[ωB97X-D3(BJ)] gaseous InMe2Ph, name: dimethyl(phenyl)indium: min. In-C distance (centre to ligand) = 2.141 Å, max. central atom-ligand distance d(In-C) = 2.148 Å, θ_min(C–In–C) = 117 degrees, largest carbon–indium–carbon bond angle = 125 degrees